Simulation summary

Mo2C [Pbcn, orthorhombic], interstitial chlorine (Cl_i) diffusion by PBEsol on rescaled r²SCAN geometries (remark: not checked against measurements; the lowest interstitial has a host atom off its site, which may take a high barrier to reach; in the undisturbed crystal it would dissolve less, bind to vacancies more strongly and perhaps move faster; the small cell strains the saddle, raising its energy; reaching this path from the most stable site may cost more) -> migration energy Em within the (010) plane excluding ZPE 2.37 eV, migration energy Em within the (010) plane including r2SCAN ZPE 2.36 eV